Calculated properties

Q: What does PBEsol give for tetragonal Ag3AlCo2Cu2 (space group P4mm) (remark: doubtful: the cell and its end members may not have kept one structure)?
A: The alloy formation enthalpy from the Pmm2 parent compounds Co2Cu5Al and Co2Ag5Al is 44.86 meV atom⁻¹.

Q: What does EAM (force field) give for Co2Cu4AgAl (space group Pmm2) (remark: doubtful: the cell and its end members may not have kept one structure)?
A: The alloy formation enthalpy from the Pmm2 parent compounds Co2Cu5Al and Co2Ag5Al is 26.18 meV atom⁻¹.